First-principles data

Crystal, Space group, Case, expt., Method, Remark, Result
In₄Ga₁₉GeAs₂₄, "P3m1, no. 156", -, -, r²SCAN+D3(BJ), doubtful, max. atomic spin moment ms 0.046 μ_B
half-Heusler MgCuSn, -, "(110) slab, 4.4 Å thick film", -, DFT-PBEsol, -, surface energy 0.96 J m⁻²
Nb₂GaC, "P6₃/mmc, no. 194", "(10-10) slab, 13.4 Å thick film", -, DFT-PBE, doubtful: it includes the strain energy of another functional's geometry, surface energy 2.70 J m⁻²
HgSe, -, "(110)-cut slab, ≈9-Å-thick layer", -, DFT-PBEsol, -, theoretical VBM–CBM gap 0.52 eV
Al, -, -, bulk modulus = 70 GPa (approximate), DFT-PBE, -, bulk modulus B 77 GPa
NbMoS2Se2, P3m1, "neutral Se vacancy (next to 3 Nb), 24-atom cell, from the pure elements", -, optB88-vdW, doubtful: it includes the strain energy of another functional's geometry, formation energy E_f 2.02 eV
LiZnN, "F-43m, no. 216", -, "a = 4.877 Å (C1_b, ordered)", DFT-PBE, -, a-axis length 4.925 angstrom
MoSeTe, "R3m, no. 160", -, -, MACE-MPA-0+D3(BJ) (machine-learned potential), -, formation energy per atom -0.47 eV/atom
wurtzite MgTe, "P6₃mc, no. 186", "(10-10) slab, 16.0 Å thick film", -, PW91, -, ionization potential (IP) 5.87 eV
InGa₂Al₂Sb₅, "Cm, no. 8", "neutral In antisite on the Al site (site 1 of 2), 30-atom supercell", -, DFT-PBE, -, theoretical ε(lowest unoccupied) − ε(highest occupied) 0.000 eV
WC-type NbN, "P-6m2, no. 187", "(11-20) slab, 5.8 Å thick film", -, DFT-r2SCAN, -, electronic DOS in a window of about ±0.2 eV centered on the Fermi energy 0.577 states/eV per atom
CdHg3S4, P-43m, -, -, PBEsol0, -, theoretical VBM–CBM gap 1.27 eV